DFT results

Within PBE, NbN on nitride planes Al·Al·Al·Al·Al·Al on GaN at +0% strain (remark: planes in order from the GaN) is found to have a sheet carrier concentration of 10.9 10¹²/cm², a φb,mean of 1.52 eV, a buckling of the flattest nitride plane of 0.58 Å, a depth of the confined electron gas of 13.9 Å and an energy splitting between quantized subbands of 0.329 eV.